First-principles data

compound & space group & system & method & expansion normal to the fault plane [Å] \\
\hline
gallium(III) nitride & F$\bar{4}$3m, #216 & shifted antiphase boundary on (110) & DFT-r2SCAN & 0.261 \\